At the PBEsol level, a neutral La vacancy in delafossite LaCuO2 (R-3m) (32-atom cell) shows a net spin moment of the cell of 2.999 μB and a largest spin moment on one atom of 0.202 μB. According to PBE, a neutral missing O atom (site 1 of 3) in As2O5 (Fdd2, orthorhombic) (28-atom cell) has a calculated widest gap near the Fermi level of 2.228 eV and a calculated gap between filled and empty levels of 2.228 eV. According to PBE, the M'-TaYO4 (010) surface (P2/c, monoclinic) (5.5 Å film) has an electron affinity of 2.93 eV. According to PBEsol, the α-Ti3Au (111) surface (Pm-3m, cubic) (11.6 Å film) has a work function of 4.37 eV. At the PBE level, Zn substituting for In in HgIn (R-3m) (12.5% Zn) (remark: doubtful: differences from other cells or methods may come from unequal k-meshes, smearings or other settings) shows a density of states within about 0.4 eV of the Fermi level of 0.383 states/eV per atom. At the PBE level, Mn2SiGe (P21) shows a density of states within about 0.2 eV of the Fermi level of 0.661 states/eV per atom, a spin polarisation near the Fermi level of -47.21 % and a largest spin moment on one atom of 1.112 μB. According to HSE06, the beta-GaInO3 (100) surface (12.7 Å film) has an electron affinity of 4.33 eV. At the PBE level, As substituting for Te in a sheet of TiPtSe3Te (25% As) (remark: doubtful) shows a work function of 4.68 eV. According to HSE06@PBE, SnZr2GeSi2N8 (Pm, monoclinic) has a calculated band gap of 2.96 eV. At the PBE+D3(BJ) level, Ga3AlAg4O4Se4 (R3m, rhombohedral) (remark: doubtful: the cell and its end members may not have kept one structure) shows an energy of mixing from AgAlOSe and AgGaOSe in the R3m structure of 3.092 meV/atom. According to vdW-DF-C09, a two-dimensional crystal of VAlSe2Te2 (Pm, monoclinic) (1 layer) (remark: doubtful) has a spin polarisation near the Fermi level of 52.37 %. According to PBEsol, substitutional Zn on the B site (site 4 of 4) in AlB4N4P (R3m, rhombohedral) (1 in 16) has a density of states within about 0.4 eV of the Fermi level of 0.072 states/eV per atom. At the PBEsol level, the ordered HgS0.5Te0.5 (11-20) surface (R3m, rhombohedral) (8.8 Å film) shows a mean distance to the nearest neighbour of 2.568 Å, a distance between the film's outermost nuclei of 7.526 Å and a shortest distance between two atoms of 2.496 Å. According to PBE, GaNiFe2N (P4/mmm, tetragonal) has a density of states within about 0.4 eV of the Fermi level of 0.726 states/eV per atom, a spin polarisation near the Fermi level of -39.13 % and a largest spin moment on one atom of 1.824 μB. At the PBEsol level, the Cd2AsBr (11-20) surface (P3m1, trigonal) (4.2 Å film) shows a surface energy of 0.27 J/m². At the PBEsol level, Cd substituting for Ga in GaVSe4 (I-4) (20% Cd) shows a calculated gap between filled and empty levels of 0.000 eV. At the HSE06@PBE level, the wurtzite AlP (10-10) surface (6.6 Å film) shows a calculated smallest direct gap of 2.974 eV. When bulk AlP (phase not stated) is measured, the smallest direct gap is 3.62 eV (77 K). At the PBE level, the beta-Y2Si2O7 (110) surface (16.1 Å film) shows an electron affinity of 2.08 eV. According to PBE, the TmNaO2 (001) surface (I41/amd, tetragonal) (10.3 Å film) has a mean distance to the nearest neighbour of 2.244 Å, a distance between the film's outermost nuclei of 8.151 Å and a shortest distance between two atoms of 2.152 Å. At the PBEsol level, the zinc-blende ZnO (110) surface (6.4 Å film) shows a surface energy of 1.03 J/m². According to PBEsol, the ordered Mg0.5Zn0.5Se (11-20) surface (P3m1, trigonal) (8.2 Å film) has a mean distance to the nearest neighbour of 2.433 Å, a distance between the film's outermost nuclei of 6.695 Å and a shortest distance between two atoms of 2.365 Å. According to PBEsol, a neutral missing P atom in GaP (R-3m, rhombohedral) (under +0.75% of biaxial strain in the (0001) plane, 28-atom cell) has a calculated widest gap near the Fermi level of 0.547 eV and a calculated gap between filled and empty levels of 0.000 eV. Measurements on undoped GaP (phase not stated) find a band gap of 2.26 eV (near room temperature). According to r2SCAN, the fluorite-type CuAl2 (110) surface (12.3 Å film) has a work function of 4.64 eV. According to SevenNet-0 (machine-learned potential), the AlIn4P3Sb2 (010) surface (Cm, monoclinic) (6.4 Å film) has a surface energy of 0.41 J/m².